Cd3Sb3Tl2 (space group P-1, #2), Se_Sb defect (next to 3 Cd and 1 Sb), 1-in-12 replacement / PBEsol / a 4.865 Å / b-axis length 8.932 Å / c-axis lattice parameter 11.69 Å / average distance from the dopant site to its 4 nearest neighbors 2.763 Å / ΔV/V (per-atom volumes) -0.817 %